Computed values

Q: What does r²SCAN give for interstitial H (charge -1) in a-InGaZnO (In:Ga:Zn = 2:2:1) (remark: not checked against measurements; a learned potential made the glass; with the core hole its sign may differ; some sites aren't minima in HSE06; some sites include a lasting rearrangement of the glass; most sites probably have a lower form)?
A: The 1σ scatter of initial-state O 1s core-level binding-energy shifts over 32 sites, each averaged over the O within 4 Å of the defect, with respect to the same atoms in the defect-free structure is 0.09 eV.